Computed values

| Crystal | Symmetry | Case | Functional | Remark | Result |
|---|---|---|---|---|---|
| orthorhombic ScGaAl2N4 | Cmc21, #36 | C replacing N (CN) | the study of a defect (r2SCAN, against HSE06's band edges) | - | defect's formation energy in mid-gap, under the growth that favours it 2.13 eV |
| K2Au2TiTe4 | P42/mcm | - | r2SCAN+rVV10 | - | shear modulus 10 GPa; Young's modulus 27 GPa |
| monoclinic Th3As5S | C2/m, #12 | - | r2SCAN meta-GGA | - | bulk modulus 94 GPa |
| tetragonal LiTaGa2 | P4/mmm, #123 | - | DFT (PBEsol) | - | volume 15 Å³ per atom |
| tetragonal AgHg2BSe4 | I-4, #82 | - | r2SCAN+rVV10 | - | volume 24 Å³ per atom |
| trigonal LiGdMg2Mo6O16 | P3m1, #156 | - | r2SCANh | - | calculated least direct gap 1.73 eV; density 5.83 g/cm³; energy above competing phases 4 meV/atom |
| cubic CaPbCu6Al8O24 | Pm-3, #200 | (201)-oriented surface | r2SCAN meta-GGA | may be polar | surface energy 1.7 J/m² |
| chalcopyrite zinc tin phosphide | I-42d, #122 | (112)-oriented surface | r2SCAN+rVV10 | may be polar | surface energy 1.1 J/m² |